Computed values

Crystal & Space group & Functional & Result \\
\hline
GaZn2AuBa & I4mm & r²SCAN & distance between the nearest zinc and gallium atoms 2.59 Å; distance between the nearest gold and zinc atoms 2.68 Å; distance between the nearest barium and zinc atoms 3.46 Å \\
Ca4Se3S & P4/mmm & r²SCAN+rVV10 & distance between the nearest calcium and sulfur atoms 2.86 Å; distance between the nearest calcium and selenium atoms 2.90 Å \\
Tl2LiRbTe2 & Pmc21 & r²SCAN+rVV10 & distance between the nearest lithium and tellurium atoms 2.71 Å; distance between the nearest thallium and tellurium atoms 3.26 Å; distance between the nearest rubidium and tellurium atoms 3.57 Å \\
RuNiTa & Cm & r²SCAN & shortest Ni–Ni distance 2.52 Å; distance between the nearest tantalum and nickel atoms 2.54 Å; distance between the nearest nickel and ruthenium atoms 2.57 Å \\
IrCs4O4 & C2/m & r²SCAN & distance between the nearest iridium and oxygen atoms 1.92 Å; distance between the nearest cesium and oxygen atoms 2.93 Å \\
C14H7F4NO & P-1 & r²SCAN+rVV10 & distance between the nearest carbon and hydrogen atoms 1.08 Å; distance between the nearest carbon and fluorine atoms 1.33 Å; distance between the nearest carbon and nitrogen atoms 1.33 Å; distance between the nearest carbon and oxygen atoms 1.35 Å; shortest C–C distance 1.36 Å \\
CuRh2Ba & R-3m & r²SCAN & distance between the nearest rhodium and copper atoms 2.54 Å; distance between the nearest barium and rhodium atoms 2.94 Å \\
OsLaCaO6 & P312 & r²SCAN & distance between the nearest osmium and oxygen atoms 1.88 Å; distance between the nearest calcium and oxygen atoms 2.29 Å; distance between the nearest lanthanum and oxygen atoms 2.44 Å \\
Zr5Ga2Si & I4/mcm & r²SCAN & shortest Ga–Ga distance 2.59 Å; distance between the nearest zirconium and gallium atoms 2.79 Å; distance between the nearest zirconium and silicon atoms 2.93 Å \\
Tl2CuC2O6 & P21/c & r²SCAN+U & distance between the nearest carbon and oxygen atoms 1.27 Å; distance between the nearest copper and oxygen atoms 1.96 Å; distance between the nearest thallium and oxygen atoms 2.59 Å \\
Al3Ni12Sb & P4/mmm & r²SCAN & distance between the nearest nickel and aluminum atoms 2.48 Å; shortest Ni–Ni distance 2.48 Å; distance between the nearest nickel and antimony atoms 2.53 Å \\
HgCuTl2Br5 & Cmc21 & r²SCAN+rVV10 & distance between the nearest copper and bromine atoms 2.37 Å; distance between the nearest mercury and bromine atoms 2.73 Å; distance between the nearest thallium and bromine atoms 3.20 Å \\
Pt6ZrHf & P4/mmm & r²SCAN & distance between the nearest hafnium and platinum atoms 2.83 Å; shortest Pt–Pt distance 2.83 Å; distance between the nearest zirconium and platinum atoms 2.84 Å \\
PtMgCa2O6 & P21/c & r²SCAN & distance between the nearest platinum and oxygen atoms 1.95 Å; distance between the nearest magnesium and oxygen atoms 2.03 Å; distance between the nearest calcium and oxygen atoms 2.32 Å \\
AuSe3 & Pnma & r²SCAN+rVV10 & shortest Se–Se distance 2.40 Å; distance between the nearest gold and selenium atoms 2.53 Å \\
K3Cs2H5 & C2/m & r²SCAN+rVV10 & distance between the nearest potassium and hydrogen atoms 2.61 Å; distance between the nearest cesium and hydrogen atoms 3.12 Å \\
Co5PrP3 & Pnma & r²SCAN & distance between the nearest cobalt and phosphorus atoms 2.13 Å; distance between the nearest praseodymium and phosphorus atoms 2.86 Å \\
Ga7Co2Sc3 & P2/m & r²SCAN & distance between the nearest cobalt and gallium atoms 2.29 Å; distance between the nearest scandium and gallium atoms 2.82 Å \\
BaAs2Se4 & Cc & r²SCAN+rVV10 & distance between the nearest arsenic and selenium atoms 2.36 Å; distance between the nearest barium and selenium atoms 3.26 Å \\
V5P4 & I4/m & r²SCAN & distance between the nearest vanadium and phosphorus atoms 2.37 Å \\
NbMnSr2O6 & I4/m & r²SCAN+U & distance between the nearest manganese and oxygen atoms 1.89 Å; distance between the nearest niobium and oxygen atoms 1.97 Å; distance between the nearest strontium and oxygen atoms 2.61 Å \\
formic acid (CH2O2) & Pna21 & r²SCAN+rVV10 & distance between the nearest hydrogen and oxygen atoms 1.03 Å; distance between the nearest carbon and hydrogen atoms 1.09 Å; distance between the nearest carbon and oxygen atoms 1.23 Å \\
Mn2PdN & R-3m & r²SCAN & distance between the nearest manganese and nitrogen atoms 2.05 Å; distance between the nearest manganese and palladium atoms 2.72 Å \\
PuNpCsO6 & C2/m & r²SCAN+U & distance between the nearest neptunium and oxygen atoms 1.96 Å; distance between the nearest plutonium and oxygen atoms 2.08 Å; distance between the nearest cesium and oxygen atoms 3.35 Å \\